{"formula": "R3m InGaZnO4 with 25% of the Zn atoms replaced by Ti (3.1×10²¹ cm⁻³)", "case": "crystalline, Ga and Zn in distinct layers, ordered neutral dopants, lattice constants fixed at pristine r2SCAN values, dopant site symmetry m, SOC neglected", "xc": "TASK on r2SCAN geometries", "remark": "not checked against measurements; another form is close in energy, and other methods may prefer it; dopant states pin the Fermi level, so the carrier count is an estimate; the valence band edge is ill-defined", "mean energy of the fourth-lowest majority-spin Ti d level in the conduction band (above the valence band edge) [eV]": 5.83, "bottom of the fourth-lowest majority-spin Ti d level in the conduction band (above the valence band edge) [eV]": 5.20, "top of the fourth-lowest majority-spin Ti d level in the conduction band (above the valence band edge) [eV]": 7.43, "filling of the fourth-lowest majority-spin Ti d level in the conduction band [%]": 0.0, "share on Ti of the fourth-lowest majority-spin Ti d level in the conduction band [%]": 63}